When monoclinic In4AlGa3N2As6 (Cm) is calculated with HSE06 (remark: doubtful: it includes the strain energy of another functional's geometry), the enthalpy of mixing ΔH_mix from the Pmm2 end members In2Al2NAs3 and In2Ga2NAs3 is 0.540 meV per atom.